r²SCAN+rVV10 predicts that BiAsSe (space group Pnma) (300 K) has a Λ_median of heat-carrying phonons of 15 nm, a median phonon group velocity (heat-carrying modes) of 1.5 km s⁻¹ and a κ-weighted median phonon relaxation time of 12 ps.

r²SCAN+rVV10 predicts that ordered Mg₀.₇₅Hg₀.₂₅Se (space group P-43m) (300 K) has a Λ_median of heat-carrying phonons of 16 nm, a median phonon group velocity (heat-carrying modes) of 1.8 km s⁻¹ and a κ-weighted median phonon relaxation time of 9.4 ps.